Calculated properties

compound & space group & system & method & remark & result \\
\hline
clean (100) surface of MgO following HF adsorption to a coverage of 2.8 molecules/nm² & - & 1.41 nm² cell & r2SCAN+rVV10 & a rebuilt layer, which a real surface needn't reach; from a provisional projection & mean F-Mg ICOHP (added F bonded to 2 Mg) -1.46 eV; mean F-Mg bond order ICOBI (added F bonded to 2 Mg) 0.13 \\
H loss from CH$_2$N* to give HCN* and H* on the N-terminated (10$\bar{1}$1) facet of epsilon-TaN & - & - & r2SCAN+rVV10//rev-vdW-DF2 & not checked against measurements & reaction energy (each species adsorbed separately) -0.77 eV \\
bare β-Si3N4(0001) & - & etch step CCl4(g) → CCl3 (near the surface, with no covalent bond to it) + Cl (on 1 Si), where the CCl3 is held as a cation (CCl4 breaking its C-Cl bond), 1.50 nm² cell & HSE06-D3(BJ)//r2SCAN+rVV10 & its electronic state is in doubt; the surface is metastable, as it has a lower form & calculated gap of the thin slab with its surface states (with the products adsorbed) 0.14 eV \\
a-InGaZnO$_4$ (low density, 5.24 g/cc) & - & Ga atom (bonded to 4 O; 3.67 Å from the defect) at an O vacancy holding two H (charge 0; as two H on metals; the missing O was bonded to 2 Ga and 2 Zn; nearest metals Ga at 1.8 Å, Zn at 2.1 Å, Ga at 2.7 Å, Zn at 2.7 Å and Zn at 3.6 Å) & LAK on r2SCAN geometries & such values missed their lab check; a learned potential made the glass; includes a lasting rearrangement of the glass & quadrupole coupling C_Q of ⁷¹Ga -9.2 MHz \\
clean (0001) facet of Ru & - & reaction HfI4 → HfI3* + I*, 1.01 nm² cell & optB88-vdW//r2SCAN+rVV10 & not checked against measurements; other bonds change too & reaction energy (from the separated reactants to the adsorbed products, with the surface annealed) -4.72 eV \\
free-standing (110) slab of tetragonal (P42/nmc) Hf$_{0.5}$Zr$_{0.5}$O$_2$ with 6 cation layers & - & indexed on a 3.6 × 3.6 × 5.2 Å cell, Hf and Zr in alternate planes, 2×1 cell, bare, held to its symmetry & one-shot HSE06 on r2SCAN+rVV10 orbitals and geometries & this method missed its lab check; keeps its phase only while its symmetry is held; the k-mesh can miss a band edge & ionisation energy (from the bulk band edge, mean of both faces) 8.88 eV \\
diamond-cubic Ge & Fd-3m & Cr on Ge's site, in its lowest form at each charge & HSE06 & a doubtful electronic state & transition level above the valence band top at a hydrostatic volume change of -1.5% (-1/-2) 0.773 eV \\
the reaction SiHCH3* → SiCH3* + H* on Si-terminated TaSi2(10-12) & - & - & rev-vdW-DF2 & this method missed its lab check; the surface itself rearranges & activation barrier from the adsorbed reactant 0.10 eV \\
clean Si(001)-(2×1) surface & - & reaction SiH3CH3(g) → SiH2CH3* + H* (dissociative adsorption; SiH2CH3 goes to the As atom and H to the Si atom) at the two atoms of one dimer (bare Si and bare As), 2.36 nm² cell & transition-state theory on RPBE//r2SCAN+rVV10 & r2SCAN+rVV10 missed its lab check on barriers & log10 of the rate of crossing the barrier in s⁻¹ (from the gas at 1 Torr, per free site, 400 °C) -3.7; log10 of the rate of crossing the barrier in s⁻¹ (from the gas at 1 Torr, per free site, 600 °C) -2.4; log10 of the rate of crossing the barrier in s⁻¹ (from the gas at 1 Torr, per free site, 800 °C) -1.6; log10 of the rate of crossing the barrier in s⁻¹ (from the gas at 1 Torr, per free site, 1000 °C) -1.0 \\
Y-doped CaTiO$_3$ perovskite with 1 Y on Ti sites and 1 interstitial hydrogen per 8 f.u. & - & lowest arrangement found, stress-free, space group P1 & DD-PBE0 on r2SCAN+rVV10 geometries & not checked against measurements & calculated band gap 4.28 eV \\
(Al_Ga + F) near the a-SiO$_2$/a-InGaZnO$_4$ interface (model 2) & - & 2.3 Å into the amorphous InGaZnO4 from interface 1 & HISS & one site in one model; a metastable level in HSE06; the glass itself may hold the carrier; the passivant doesn't stay bonded at the defect; the same calculation in HSE06 missed its lab check & transition level above valence band of amorphous InGaZnO4 (0/-1) 0.79 eV \\
In-Ga-Zn oxide (amorphous, 2:1:1 metal atomic ratio) & - & O atom (bonded to 1 In, 1 Ga and 1 Zn; 2.93 Å from the defect) at interstitial H (charge -1; as H on metal; nearest metals Ga at 1.8 Å, In at 2.0 Å, Zn at 2.5 Å, In at 3.1 Å and Ga at 3.2 Å) & r2SCAN & not checked against measurements; a learned potential made the glass; usually not the lowest form at this charge; without the cell's charged background, about 0.2 eV higher per unit of positive charge; with the core hole its sign may differ & initial-state O 1s binding-energy shift (relative to its element's mean in the defect-free film) -0.22 eV; initial-state O 1s binding-energy shift (relative to the same atom without the defect) -0.03 eV \\